Calculated properties

ordered W$_{0.875}$Mo$_{0.125}$ (space group P$\bar{4}$m2), under uniaxial strain of +1.5% in the [110] direction; EAM (force field); energy difference ΔE with respect to the unstrained lattice: 3.727 meV/atom; uniaxial normal stress (compression negative): 4.830 GPa
zirconium sulfide ZrS$_{2}$, sheet, +1% equibiaxial in-plane strain; PBE; energy difference ΔE with respect to the unstrained lattice: 2.125 meV/atom; mean normal membrane stress (tension positive): 0.862 N/m
TiPdSi2 (space group Pmc21), -1.2% uniaxial strain along [001]; SevenNet-l3i5 (machine-learned potential) (remark: doubtful: it relaxed to a cell whose proportions differ from the given one's by over 8%); energy difference ΔE with respect to the unstrained lattice: 0.481 meV/atom; uniaxial normal stress (compression negative): -0.844 GPa
sinoite (Si$_{2}$N$_{2}$O), +2% isotropic strain within the (001) plane; LDA; energy difference ΔE with respect to the unstrained lattice: 10.48 meV/atom; ⟨σ$_{∥}$⟩ (tension positive): 7.214 GPa
intermetallic CoPt$_{3}$Cu$_{3}$ (space group Imm2), +1.5% isotropic strain within the (001) plane; EAM (force field); energy difference ΔE with respect to the unstrained lattice: 4.762 meV/atom; ⟨σ$_{∥}$⟩ (tension positive): 3.931 GPa
TiSiO4 (space group Cmmm), +1.6% biaxial strain in the (010) plane, other dimensions held; PET-OMat-S (machine-learned potential); energy difference ΔE with respect to the unstrained lattice: 10.60 meV/atom; ⟨σ$_{∥}$⟩ (tension positive): 10.88 GPa
galena (PbS) (space group Fm-3m), +1.5% biaxial strain in the (001) plane; MACE-MPA-0 (machine-learned potential); energy difference ΔE with respect to the unstrained lattice: 4.492 meV/atom; ⟨σ$_{∥}$⟩ (tension positive): 1.685 GPa
SiBr4 (space group P21/c), -0.75% uniaxial strain along [001]; rev-vdW-DF2; energy difference ΔE with respect to the unstrained lattice: 0.177 meV/atom; uniaxial normal stress (compression negative): -0.092 GPa
intermetallic Ir$_{5}$CoAl$_{6}$ (space group Cmmm), under uniaxial strain of -2% in the [100] direction; PET-OMat-S (machine-learned potential); energy difference ΔE with respect to the unstrained lattice: 4.801 meV/atom; uniaxial normal stress (compression negative): -5.696 GPa
intermetallic Ag$_{3}$In$_{2}$Sn (space group P4/mmm), under uniaxial strain of +2.25% in the [100] direction; r2SCAN (remark: doubtful); energy difference ΔE with respect to the unstrained lattice: 1.177 meV/atom
Cd$_{3}$Se$_{2}$Te (space group P3m1), +1% isotropic strain within the (0001) plane; LDA; energy difference ΔE with respect to the unstrained lattice: 1.505 meV/atom; ⟨σ$_{∥}$⟩ (tension positive): 0.816 GPa
tetragonal HfO$_{2}$, +1% isotropic strain within the (001) plane; rSCAN; energy difference ΔE with respect to the unstrained lattice: 3.981 meV/atom; ⟨σ$_{∥}$⟩ (tension positive): 6.170 GPa